DFT results

The ligand transfer F* + WCl6 → Cl* + WFCl5, which hands Cl to a top Hf atom (originally bonded to 6 F) on HfF4 surface with (100) orientation (A = 1.52 nm² per surface cell) was studied in rev-vdW-DF2//r2SCAN+rVV10 (remark: not checked against measurements), where its energy of adsorption before the reaction step (negative if bound) equals -0.63 eV, its reaction energy from the separated reactants to the separated products equals 0.05 eV, its ΔE from separated reactants to adsorbed products, prior to desorption equals -0.56 eV and its desorption energy (E_des) of the gas-phase product equals 0.61 eV.
Within ωB97X-D3(BJ), an intermediate of the gas-phase oxidative addition RuCl4 + N2H4 → Ru(NH2)2Cl4 (singlet, with both the old and the new bonds) (remark: spin-contaminated) is found to have a net Hirshfeld charge on the first reactant moiety of -0.55 e.
Within PBEsol ΔSCF on r2SCAN geometries, a S atom occupying an O lattice site (SO) in baddeleyite-type HfO2 (charge +4, on the O site with 3 Hf at 2.04 to 2.14 Å, atom: O with 1 S at 1.63 Å and 3 Hf at 2.21 to 2.40 Å, 1.6 Å from the defect) (remark: such values missed their lab check; metastable, as the same atoms form a lower defect) is found to have an O 1s BE shift referenced to the same crystallographic site in the pristine host of 3.13 eV and an O 1s core-level binding energy shift relative to the average over O sites in the perfect crystal of 2.89 eV.
a free-standing (001) film of 6 cation layers cut from monoclinic (P21/c) HfO2 (2×1 cell, bare, doped with 2 Sm for Hf and 1 O vacancy per 53 Å² cell, dopants in the middle layers) was studied in r2SCAN+rVV10 (remark: not checked against measurements; the doped film is only metastable), where its Sm solution energy with bixbyite Sm2O3 as source and monoclinic HfO2 as sink equals 0.863 eV per Sm and its magnitude of the change in the vacuum-level step ΔE_vac due to doping equals 0.56 eV.
Within r2SCAN meta-GGA, an O atom (bonded to 2 In and 2 Zn; to 1 In and 2 Zn without the defect; 3.95 Å from the defect) at an O vacancy (charge 0; the missing O was bonded to 2 In and 1 Zn; nearest metals In at 1.9 Å, Zn at 2.3 Å, Zn at 2.6 Å, In at 2.7 Å and Zn at 3.2 Å) in a-InGaZnO (In:Ga:Zn = 2:1:2) (remark: not checked against measurements; a learned potential made the glass; it may ionize in a larger cell; with the core hole its sign may differ) is found to have an initial-state O 1s core-level shift (CLS) from the mean O binding energy in the defect-free film of -0.32 eV and a change in the atom's initial-state O 1s binding energy on introducing the defect of 0.18 eV.
Within optB86b-vdW on r2SCAN geometries, Ge migration by the vacancy mechanism in TaB2 (P6/mmm) (on Ta's site, paired with a vacancy of Ta) (remark: not checked against measurements; activation energies built on it missed their lab check) is found to have a barrier to migration parallel to the (001) plane of 4.56 eV, an upper-bound activation energy for migration in three dimensions of 7.90 eV and an energy of the highest solute–vacancy exchange transition state above the lowest-energy solute–vacancy pair of 0.91 eV.
Within PBEsol on rescaled r2SCAN geometries, a free-standing 2.23 nm thick (100) film of TaC (Fm-3m) (10 atomic layers) (remark: not checked against measurements) is found to have a per-atom excess energy E_exc vs. bulk (0 K) of 0.111 eV/atom and a surface excess energy based on nominal area at 0 K of 1.81 J/m².
Within r2SCAN+rVV10, the reaction Ga-O + HBr → Ga-Br + H-O of one molecule with one Ga-O bond in amorphous InGaZnO4 (at one 2 Å bond picked for a low transition state, with the attacked Ga bonded to 5 O, and the leaving O to 2 Ga and 2 In at angles of 93°, 100° and 121° to the bond, in the product) (remark: a learned potential made the glass; other bonds change too; the molecule falls apart with no barrier; the attacked bond doesn't fully break) is found to have a Bader charge on Ga at the site of attack of 1.93 e, an AIM charge on the departing oxygen atom of -1.31 e, a QTAIM charge of the molecule's Br atom of -0.60 e and a Bader charge of the transferred hydrogen of 0.61 e.
The Sc-vacancy pair (ScMg–VO) in MgO (charge 0, spin 1/2, about C2v symmetry, nucleus: Mg with 5 O at 2.07 to 2.14 Å, 2.93 Å from the atom with the most spin, mean of 2 alike) was studied in PBEsol on HSE06 geometries (remark: the isotropic part lacks core polarization), where its isotropic part of the ²⁵Mg hyperfine tensor equals -26.5 MHz and its ²⁵Mg axial hyperfine parameter b (A∥ = a + 2b) equals -1.50 MHz.
Within RPBE on r2SCAN geometries, Zr on Hf's site in HfN (Fm-3m) (remark: not checked against measurements) is found to have a Zr impurity formation energy, referenced to bulk Zr and bulk Hf of -0.22 eV.
a Ga vacancy near the interface of pseudomorphic Al0.25Ga0.75N on GaN(0001) (1.0 Å into the Al0.25Ga0.75N from interface 2, the N face, (000-1), of GaN against Al0.25Ga0.75N, at a site bonded to 4 N) was studied in r2SCAN meta-GGA (remark: one site in one model; the same calculation in HSE06 missed its lab check), where its effective correlation energy U_eff at charge state -1 equals 0.37 eV and its effective correlation energy U_eff at charge state -2 equals 0.39 eV.
A Zn atom (bonded to 4 O; 3.23 Å from the defect) at an O vacancy with one H 2.9 Å away (charge -1; as H on metal; the missing O was bonded to 4 Zn; the metals nearest to the vacant site are Zn at 1.5 Å, Zn at 1.6 Å, Zn at 1.8 Å, Zn at 2.3 Å and Zn at 3.2 Å) in amorphous In-Zn oxide (In:Zn = 1:2) was studied in r2SCAN meta-GGA (remark: not checked against measurements; a learned potential made the glass; it may ionize in a larger cell; metals trap two of the electrons, and in HSE06 such forms are almost never as stable as charge +1; without the cell's charged background, about 0.2 eV higher per unit of positive charge; with the core hole its sign may differ), where its initial-state Zn 1s core-level shift (CLS) from the mean Zn binding energy in the defect-free film equals 0.19 eV and its change in the atom's initial-state Zn 1s binding energy on introducing the defect equals -0.04 eV.
Within r2SCAN meta-GGA, Cl diffusing interstitially in TaSi2 (P6222) (remark: not checked against measurements) is found to have a migration barrier for 3D diffusion without ZPE correction of 0.88 eV and an activation barrier for 3D migration including zero-point vibrational energy of 0.87 eV.
Within RPBE//r2SCAN+rVV10, the etch step (*Si)2(*SiH)Si• + XeF2(g) → (*Si)2(*SiH)SiF + XeF(g) (the dangling bond taking F from XeF2) on H/Si(100)-(2×1) with H-Si-Si-H dimers (1.18 nm² slab model) (remark: not checked against measurements; other bonds change too) is found to have a reaction energy from separated reactants to separated products of -2.99 eV, a reaction energy before product desorption (relative to isolated reactants) of -5.44 eV and a desorption energy of the gas-phase product of 2.45 eV.
an N dangling bond (backed by two Si) near the interface of Si3N4 on the polar faces of Al0.25Ga0.75N (2.6 Å into the amorphous Si3N4 from interface 2, the N face, (000-1), of Al0.25Ga0.75N against Si3N4) was studied in r2SCAN meta-GGA (remark: one site in one model; the same calculation in HSE06 missed its lab check), where its (+1/0) charge transition level above the VBM of Al0.25Ga0.75N equals 1.36 eV and its (0/-1) charge transition level above the VBM of Al0.25Ga0.75N equals 1.76 eV.
Within HSE06 + one-dimensional multiphonon theory, a Cu atom occupying an Y lattice site (CuY) in cubic Y2O3 (Y site with O coordination number 6 and average bond distance 2.28 Å, supercell moment 1 μB for charge +1, 2 μB for charge 0, metastable atomic arrangement for charge +1) (remark: may be a broken-symmetry spin state; the host also self-traps holes; such values missed their lab check badly, and real capture can be far faster) is found to have a direct multiphonon-emission cross section for valence-band hole capture at 300 K, q = 0 of 1.5e-15 cm², a direct multiphonon-emission cross section for valence-band hole capture at 150 K, q = 0 of 1.7e-15 cm², a direct multiphonon-emission cross section for valence-band hole capture at 450 K, q = 0 of 1.4e-15 cm², a direct multiphonon hole capture coefficient at 300 K for the defect in charge state 0 of 1e-08 cm³/s and an Ea(σp) near 300 K, q = 0 before capture of 0.00 eV.
Within optB88-vdW//rev-vdW-DF2, the reaction Ir(EtCp)(chd)* → Ir(EtCp)* + chd* on Ir(211) precovered with 7.7 CO per nm² (1.82 nm² cell, chd: 1,3-cyclohexadiene) (remark: the same calculation in rev-vdW-DF2 missed its lab check on clean surfaces' barriers; the barrier may be far too high, as the path may not begin at the reactant's lowest pose; the saddle has no imaginary mode on a rigid slab; the clean surface's value is doubtful) is found to have a difference in gas-referenced transition-state energy between the covered and clean surfaces (covered − clean) of 3.32 eV.
H_i defect in amorphous In-Ga-Mg oxide, cation ratio In:Ga:Mg = 1:1:1 (16 sampled electron trap sites, EF at the CBM) was studied in HSE06 (relaxed in HSE06) (remark: a learned potential made the glass; not checked against measurements), where its fraction of sites for which q = +1 is the stable charge state equals 94 % and its fraction of sites for which q = -1 is the stable charge state equals 6 %.
N trapped at a vacancy in Ta (Im-3m) (vacancies in equilibrium, under 1 bar of N2, if no compound forms) was studied in r2SCAN meta-GGA (remark: not checked against measurements), where its log10 of the equilibrium concentration of dissolved N in atoms per host atom at 800 °C equals -2.2.
Pd at the Σ5 (310)[001] symmetric tilt grain boundary in bcc Mo (one solute atom per 0.78 nm²) was studied in RPBE (remark: the same calculation in r2SCAN missed its lab check), where its min E_seg vs. substitutional solute in bulk Mo (E_seg < 0: segregation favored) equals -0.77 eV.
Within ωB97M-V//r2SCAN+rVV10, the reaction H* + H* → H2(g) (recombinative desorption) at two bonded surface atoms (Ga-H and N-H) on otherwise clean GaN(10-10), strained by −1.5% in its plane (1.28 nm² cell) (remark: r2SCAN+rVV10 missed its lab check on barriers) is found to have a ΔE‡ of 2.73 eV and an Ea,rev (from adsorbed products) of 0.86 eV.
Within HSE06 hybrid DFT, Al2SiO5/GaN(0001) interface with a nearby oxygen vacancy (2.5 Å on the Al2SiO5 side of interface 2 (N-face GaN(000-1)/a-Al2SiO5), 1 Al + 1 Si coordinated site) (remark: one site in one model; a nearby site is lower; a lower state of another sort isn't counted; not converged with the cell's size; a lower structure may be missing; this method missed its lab check; includes rebonding) is found to have a 1D configuration coordinate offset ΔQ, charge states +2/0 of 10.5 amu^½ Å.
A Sr atom occupying a Ga lattice site (SrGa) in monoclinic Ga2O3 (charge +1, spin 1, on the Ga site with 6 O at a mean 2.00 Å, about Cs symmetry, nucleus: Ga with 4 O at 1.81 to 1.89 Å, 1.89 Å from the atom with the most spin, mean of 2 alike) was studied in DD-PBE0 on HSE06 geometries (remark: a lower, rearranged state exists; the isotropic part lacks core polarization), where its isotropic hf interaction constant a of ⁶⁹Ga equals -30.6 MHz and its anisotropic part (A∥ − a_iso)/2 of the ⁶⁹Ga hyperfine interaction equals 0.65 MHz.
The Al-N pair (AlGe–NO) in rutile GeO2 (charge +1, spin 1/2, about C1 symmetry, nucleus: Ge with 5 O at 1.84 to 1.92 Å and 1 N at 1.94 Å, 1.94 Å from the atom with the most spin) was studied in HSE06 hybrid DFT (remark: this charge is never the stable one; the isotropic part lacks core polarization), where its ⁷³Ge hyperfine principal value A1 (ordered by increasing magnitude) equals 13.4 MHz, its ⁷³Ge hyperfine principal value A2 (ordered by magnitude) equals 13.5 MHz and its largest-magnitude principal value of the ⁷³Ge hyperfine tensor equals 14.7 MHz.
Within r2SCAN+rVV10, zirconium-doped wurtzite Al0.75Sc0.25N (6.25% of the cation sites) with 2.08% compensating cation vacancies (film orientation (0001), biaxial strain +1%, one Al32Sc12Zr3N48 SQS, switching path: uniform, via layered hexagonal) (remark: this method missed its lab check; real films switch at far lower fields) is found to have an intrinsic coercive field from the maximum slope of the switching path, forward of 16.9 MV/cm and an intrinsic coercive field for backward switching, from the steepest slope of the energy path of 16.2 MV/cm.
A Si atom (in Cl3Si; bonded to 3 Cl, and to 3 Pd of the surface) of reacted Si2Cl6 (split into Cl3Si (on Pd), 2 × Cl (on Pd) and ClSi (on Pd)) on bare Pd(111) (coverage 0.95 per nm²) was studied in r2SCAN ΔSCF on r2SCAN+rVV10 geometries (remark: its lab check passed, but had no case like this; other products may be lower), where its BE(Si 2p3/2) relative to the Fermi edge with single-line experimental calibration equals 101.08 eV.
the aqueous [Ge(H3SiO4)2(OH)3]⁻ ion (trigonal bipyramidal, singlet, ligand bound by 2 O, protonated at O ×6; ligand, in any protonation state: silicate) was studied in B3LYP-D4/C-PCM with no outer waters, where its shortest Ge–O bond distance to the ligand equals 1.818 Å, its d_max(Ge–O_L) equals 1.890 Å, its smallest Ge–O bond length to a hydroxido ligand equals 1.810 Å and its maximum Ge–OH bond distance equals 1.903 Å.
A Zn atom (bonded to 5 O; to 4 O without the defect; 3.57 Å from the defect) at an O vacancy (charge 0; the missing O was bonded to 1 Ga and 2 Zn; nearest metals Zn at 1.6 Å, Zn at 1.6 Å, Ga at 1.6 Å, Zn at 3.2 Å and Zn at 3.4 Å) in amorphous Ga-Zn-O with Ga:Zn = 1:5 was studied in r2SCAN meta-GGA (remark: not checked against measurements; a learned potential made the glass; with the core hole its sign may differ), where its initial-state Zn 1s core-level shift (CLS) from the mean Zn binding energy in the defect-free film equals -0.37 eV and its change in the atom's initial-state Zn 1s binding energy on introducing the defect equals 0.04 eV.
Within r2SCAN on HSE06 geometries, the Al-N pair (AlSi–NO) in hafnon (HfSiO4) (charge +3, spin 1/2, about C1 symmetry, nucleus: Hf with 8 O at 2.07 to 2.64 Å, 3.44 Å from the atom with the most spin) (remark: the isotropic part lacks core polarization) is found to have a ¹⁷⁷Hf isotropic hyperfine parameter a_iso of 5.70 MHz and a ¹⁷⁷Hf anisotropic hyperfine parameter b (A∥ = a + 2b) of 1.43 MHz.
TaAl3 (I4/mmm) (tetragonal D0_22-ordered, space group I4/mmm (No. 139)) was studied in r2SCAN meta-GGA, where its Bader net atomic charge on Al with 4 Ta and 8 Al nearest neighbours equals 0.56 e, its Bader charge of Al at the site neighbouring 8 Al and 4 Ta equals 0.44 e and its Bader atomic charge on Ta, site with 12 Al neighbours equals -1.44 e.
Within r2SCAN meta-GGA, a silicon monovacancy near the interface of SiO2 with the (111) face of silicon (d = 0.9 Å into Si from interface 1, site coordinated by 1 O and 3 Si atoms) (remark: one site in one model; includes a wider rearrangement of the stack; the carrier is trapped on other atoms nearby; its rebonding leaves an atom further out short of a bond; a broken-symmetry spin state; the same calculation in HSE06 missed its lab check) is found to have an effective correlation energy U_eff at charge state -1 of 0.67 eV.
Within HSE06 on r2SCAN geometries, an O atom (bonded to 2 In and 1 Ga; 3.19 Å from the defect) at an O vacancy with one H 2.6 Å away (charge -1; as H on metal; the missing O was bonded to 2 In and 1 Ga; the metals nearest to the vacant site are In at 1.4 Å, In at 1.9 Å, Ga at 2.2 Å, In at 3.4 Å and In at 3.4 Å) in amorphous In-Ga-O with In:Ga = 2:1 (remark: such values missed their lab check; a learned potential made the glass; metals trap two of the electrons, and in HSE06 such forms are almost never as stable as charge +1) is found to have an oxygen-17 quadrupolar coupling C_Q of 4.11 MHz.